At the r2SCAN meta-GGA level, the (001) surface of NaNi3O6 [C2/m] shows an ionization energy of 3.2 eV.
At the Boltzmann equation in r2SCAN level, rhombohedral Gd3GaO6 [R-3, no. 148] (temperature: 300) shows a mean width of the phonons, as a share of their frequency, at 300 K by the Boltzmann equation in r2SCAN of 2.80 % and a share of the lattice thermal conductivity that is tunnelling between modes at 300 K by the Boltzmann equation in r2SCAN of 8.00 %.
According to r2SCAN+rVV10, NaV3O8 [P21/m] has a volume of 12 Å³/atom.
At the Meep, on r2SCAN with the gap of HSE06 level, cubic Ba2ZnTeO6 [Fm-3m, no. 225] shows an efficiency of a flat lens's zone at 532 nm of 29.1 %.
At the r2SCAN meta-GGA level, orthorhombic RuAs4 [C2221, no. 20] shows a shear modulus of 81 GPa and a Young's modulus of 198 GPa.
At the r2SCAN+rVV10 level, tetragonal copper aluminium ditelluride (CuAlTe2) [I-42d, no. 122] shows a formation energy of -0.4 eV/atom.
According to HSE06+D3, IOF3 [P212121] has a formation energy of -1.2 eV/atom.
At the r2SCAN meta-GGA level, yttrium hafnate pyrochlore shows a density of 7.51 g/cm³, an energy above competing phases of 34 meV/atom and a cohesive energy of 7.55 eV/atom.
At the phonons at Γ and the response to a field (r2SCAN) level, schafarzikite-type zinc antimonite shows a static permittivity, as AMSET was given it of 10.9 and a polar phonon's effective energy of 45 meV.
According to HSE06 hybrid DFT, hübnerite (manganese tungsten oxide) has a calculated band gap of 3.1 eV.
At the isotropic Eliashberg theory in r2SCAN level, Ti2ZnGe3 [Amm2] shows a superconducting temperature by isotropic Eliashberg theory in r2SCAN of 0.4 K.
At the r2SCAN meta-GGA level, rhombohedral RbInO2 [R-3m, no. 166] shows a lattice thermal conductivity in its best direction at 300 K by the Boltzmann equation in r2SCAN of 9.25 W/(m K).